Simulation summary

With DFT (r2SCAN), we obtain for SrPdGaSi2 [I-4m2] an ω$_p$ of 4.55 eV, a Fermi velocity v$_F$ (rms) of 7.98 ×10⁵ m/s, an electrical resistivity times electron MFP of 19.4 ×10⁻¹⁶ Ω m², a minimum plasma frequency of 3.62 eV, a plasma frequency along the direction where it is highest of 4.95 eV and a figure of merit ρλ along the optimal transport axis of 17.2 ×10⁻¹⁶ Ω m².
With DFT (r2SCAN), we obtain for Fe$_6$IrGe [P4/mmm] an ω$_p$ of 4.75 eV, a Fermi velocity v$_F$ (rms) of 4.22 ×10⁵ m/s, an electrical resistivity times electron MFP of 11.2 ×10⁻¹⁶ Ω m², a minimum plasma frequency of 4.74 eV, a plasma frequency along the direction where it is highest of 4.78 eV and a figure of merit ρλ along the optimal transport axis of 10.9 ×10⁻¹⁶ Ω m².
Calculations on Mg4Pd15Bi [P4/mmm] with DFT (r2SCAN) yield an ω$_p$ of 3.86 eV, a Fermi velocity v$_F$ (rms) of 3.42 ×10⁵ m/s, an electrical resistivity times electron MFP of 14.6 ×10⁻¹⁶ Ω m², a minimum plasma frequency of 3.48 eV, a plasma frequency along the direction where it is highest of 4.03 eV and a figure of merit ρλ along the optimal transport axis of 13.1 ×10⁻¹⁶ Ω m².
Calculations on Sc$_6$As$_5$Te [C2/m] with DFT (r2SCAN) yield an ω$_p$ of 3.17 eV, a Fermi velocity v$_F$ (rms) of 6.44 ×10⁵ m/s, an electrical resistivity times electron MFP of 32.0 ×10⁻¹⁶ Ω m², a minimum plasma frequency of 3.11 eV, a plasma frequency along the direction where it is highest of 3.25 eV and a figure of merit ρλ along the optimal transport axis of 30.3 ×10⁻¹⁶ Ω m².
Calculations on Li6Ir2Ge [R-3m] with DFT (r2SCAN) yield an ω$_p$ of 5.34 eV, a Fermi velocity v$_F$ (rms) of 6.29 ×10⁵ m/s, an electrical resistivity times electron MFP of 11.5 ×10⁻¹⁶ Ω m², a minimum plasma frequency of 2.70 eV, a plasma frequency along the direction where it is highest of 8.43 eV and a figure of merit ρλ along the optimal transport axis of 4.81 ×10⁻¹⁶ Ω m².
With r2SCAN+rVV10, we obtain for La$_6$P$_2$Se$_3$S [C2/m] an ω$_p$ of 3.69 eV, a Fermi velocity v$_F$ (rms) of 5.84 ×10⁵ m/s, an electrical resistivity times electron MFP of 22.1 ×10⁻¹⁶ Ω m², a minimum plasma frequency of 3.33 eV, a plasma frequency along the direction where it is highest of 3.87 eV and a figure of merit ρλ along the optimal transport axis of 20.4 ×10⁻¹⁶ Ω m².
With DFT (r2SCAN), we obtain for La2Zn5Ga3 [Ibam] an ω$_p$ of 4.26 eV, a Fermi velocity v$_F$ (rms) of 6.66 ×10⁵ m/s, an electrical resistivity times electron MFP of 19.5 ×10⁻¹⁶ Ω m², a minimum plasma frequency of 4.14 eV, a plasma frequency along the direction where it is highest of 4.42 eV and a figure of merit ρλ along the optimal transport axis of 18.8 ×10⁻¹⁶ Ω m².
Calculations on Sc$_3$FeGa$_5$ [Amm2] with DFT (r2SCAN) yield an ω$_p$ of 2.35 eV, a Fermi velocity v$_F$ (rms) of 2.94 ×10⁵ m/s, an electrical resistivity times electron MFP of 28.7 ×10⁻¹⁶ Ω m², a minimum plasma frequency of 2.19 eV, a plasma frequency along the direction where it is highest of 2.56 eV and a figure of merit ρλ along the optimal transport axis of 25.9 ×10⁻¹⁶ Ω m².
Calculations on Ti$_4$Co$_5$Ga [P4/mmm] with DFT (r2SCAN) yield an ω$_p$ of 3.66 eV, a Fermi velocity v$_F$ (rms) of 3.80 ×10⁵ m/s, an electrical resistivity times electron MFP of 14.7 ×10⁻¹⁶ Ω m², a minimum plasma frequency of 2.86 eV, a plasma frequency along the direction where it is highest of 4.01 eV and a figure of merit ρλ along the optimal transport axis of 12.4 ×10⁻¹⁶ Ω m².
With DFT (r2SCAN), we obtain for Y$_2$Au$_3$Al$_4$Si$_2$ [Cmmm] an ω$_p$ of 4.45 eV, a Fermi velocity v$_F$ (rms) of 7.15 ×10⁵ m/s, an electrical resistivity times electron MFP of 18.8 ×10⁻¹⁶ Ω m², a minimum plasma frequency of 3.04 eV, a plasma frequency along the direction where it is highest of 5.27 eV and a figure of merit ρλ along the optimal transport axis of 14.5 ×10⁻¹⁶ Ω m².
With DFT (r2SCAN), we obtain for Au$_{13}$Al$_5$ [C2/m] an ω$_p$ of 6.25 eV, a Fermi velocity v$_F$ (rms) of 9.91 ×10⁵ m/s, an electrical resistivity times electron MFP of 13.0 ×10⁻¹⁶ Ω m², a minimum plasma frequency of 5.27 eV, a plasma frequency along the direction where it is highest of 6.70 eV and a figure of merit ρλ along the optimal transport axis of 11.2 ×10⁻¹⁶ Ω m².
With DFT (r2SCAN), we obtain for TaNbMn [I4mm] an ω$_p$ of 5.39 eV, a Fermi velocity v$_F$ (rms) of 6.70 ×10⁵ m/s, an electrical resistivity times electron MFP of 11.7 ×10⁻¹⁶ Ω m², a minimum plasma frequency of 4.21 eV, a plasma frequency along the direction where it is highest of 5.90 eV and a figure of merit ρλ along the optimal transport axis of 9.71 ×10⁻¹⁶ Ω m².